First-principles data

DFT-r2SCAN predicts that Ga4V (Im-3m) has a mean atomic volume of 19.0 Å3/atom.
DFT-r2SCAN predicts that MgRb2SiTe4 (I-42m) has a magnetic moment per atom of 0.00 μB per atom.
DFT-HSE06 predicts that Cs2CuHS2 (P21/m) has a theoretical minimum direct band gap of 2.74 eV.
DFT-PBEsol gives iodine on the Si(111) surface strained by +1% (remark: counted from the hydrogen-terminated face) a surface stress change of -1.56 N/m.
r2SCAN+rVV10 gives CaSnB2O6 (R-3) a magnetic moment per atom of 0.00 μB per atom.
DFT-r2SCAN gives MoNbCuS4 (Pm) a magnetic moment per atom of 0.00 μB per atom.
DFT-r2SCAN gives TlAgPd2Ra2 (Cm) a D_calc of 9.18 g cm⁻³, an energy relative to competing phases of 24 meV/atom, a cohesive energy (E_coh) of 3.08 eV per atom and a N(E_F) of 0.58 per eV per atom.
r2SCAN+rVV10 gives TlPb2BrCl6 (C2/m) a mean atomic volume of 28.3 Å3/atom.
PBEsol ΔSCF estimate, scaled to measurement gives YSBr (Pmmn) an estimated position of the lowest-energy 4f–5d absorption of trivalent cerium of 3.19 eV.
DFT-r2SCAN predicts that Cd2K10O7 (P-1) has a magnetic moment per atom of 0.00 μB per atom.
DFT-r2SCAN predicts that a (211) slab of PdPt2Si (I4/mcm) has a surface energy of 1.60 J/m^2.
DFT-r2SCAN predicts that BaBr2O3 (Pnma) has a formation energy from the elements of -1.22 eV per atom.